Computed values

At the HSE06 level, a germanium vacancy (VGe) in Ag2ZnGeSe4 (#82) (remark: further charges may be stable) shows an E(2+/+) - E_VBM of 0.50 eV, an E_CBM - E(2+/+) of 0.76 eV, an E(+/0) - E_VBM of 0.56 eV and an E_CBM - E(+/0) of 0.70 eV.

According to r²SCAN, the (001) surface of InGa2AlO6 (C2/c) (ending in O over 2 O) has a surface energy γ of 1.5 J/m^2.

At the r2SCAN+rVV10 level, a disordered solid solution of MgxAg1−xTe (x = 0.875) (#186) shows a V/N of 33 Å³ per atom.

According to r²SCAN, the (001) surface of SrIrPdGaSn (P4/nmm) (ending in half a plane of Sr over Ir) has a workfunction of 2.6 eV.

According to r²SCAN, Ti3W(0 1 2) surface (#11) (top layer Ti3W, then Ti3W) has a workfunction of 4.4 eV.

At the r²SCAN level, Y11In6Ge4(1 0 1) surface (#139) (top layer 2 In, then Y) shows a workfunction of 3.6 eV.

According to r2SCAN+rVV10, a (0 0 1)-oriented surface of ZrS3 (zirconium trisulfide) (#11) (top layer 2 S, then Zr, from the bulk band edges) has an ionization energy of 6.3 eV.

According to r²SCAN, Ba3Gd4O9 (#155) has an energy above the ground-state hull of 33 meV per atom, a cohesive energy (E_coh) of 6.34 eV per atom and a density of 6.94 g/cm³.